Simulation summary

| Crystal | Space group | System | Functional | Result |
|---|---|---|---|---|
| FrScSe2 | No. 194 | - | DD-PBE0 | calculated direct gap Eg,dir 2.696 eV |
| LaZrPO6 | No. 149 | - | DD-RSH-CAM | calculated direct gap Eg,dir 6.216 eV |
| SnPb3Se2Te2 | Fmm2 | - | M06-SX | calculated direct gap Eg,dir 0.493 eV |
| GaAlAs2 | No. 156 | (0001) biaxial strain, ε = +1.5% | DFT-HSE06 | calculated direct gap Eg,dir 1.384 eV |
| InGaAl2P4 | No. 111 | - | DFT-HSE06 | calculated direct gap Eg,dir 2.340 eV |
| In3GaS3Se3 | No. 146 | (0001) biaxial strain, ε = -2% | HSE12 | calculated direct gap Eg,dir 0.741 eV; strain energy 9.482 meV atom⁻¹; average in-plane normal stress (+ tensile, − compressive) -3.408 GPa |
| AlBN2 | No. 115 | - | TPSS | calculated direct gap Eg,dir 3.136 eV |
| Al3NPAs | Imm2 | at 7.5 GPa | r²SCAN0 | calculated direct gap Eg,dir 2.304 eV |
| Cd2MgSeTe2 | No. 44 | - | HISS+SOC | calculated direct gap Eg,dir 1.902 eV |
| Rb2CaMgF6 | Fm-3m | - | DFT-HSE06 | calculated direct gap Eg,dir 9.090 eV |
| SrAl2Te4 | No. 125 | - | MN15-L | calculated direct gap Eg,dir 2.031 eV |
| Ca3SSe2 | No. 164 | - | DFT-PBEsol | calculated direct gap Eg,dir 2.773 eV |